Simulation summary

Task: estimate the r2SCAN+rVV10 result for the reaction Al(CH3)3(g) → Al(CH3)2* + CH3* (dissociative adsorption; Al(CH3)2 goes to the As atom and CH3 to the Al atom) at two bonded surface atoms (bare Al and bare As) on clean AlAs(110) (1.36 nm² cell).
Answer: length of the new Al-As bond in the product 2.43 Å and length of the new C-Al bond in the product 1.96 Å